Calculated properties

| Crystal | Symmetry | Functional | Result |
|---|---|---|---|
| tetragonal Ni-Rh-Ga compound NiRh$_2$Ga$_3$ | No. 123 | r²SCAN | density of states within about 0.2 eV of the Fermi level 0.456 states/eV per atom; Drude plasma energy (mean over directions) 4.921 eV; Drude plasma energy (in the basal plane) 5.250 eV; Drude plasma energy (along c) 4.185 eV; resistivity times mean free path, ρλ (mean over directions) 12.79 10⁻¹⁶ Ω m²; resistivity times mean free path, ρλ (in the basal plane) 11.64 10⁻¹⁶ Ω m² |
| orthorhombic Sr-Zn-Ga-Sn compound SrZn$_2$GaSn | No. 44 | PBEsol | density of states within about 0.2 eV of the Fermi level 0.238 states/eV per atom; shear modulus (Hill average) 33.47 GPa; Young's modulus (Hill average) 83.68 GPa; Poisson's ratio (Hill average) 0.250; longitudinal speed of sound in a polycrystal 3.990 km/s; transverse speed of sound in a polycrystal 2.304 km/s |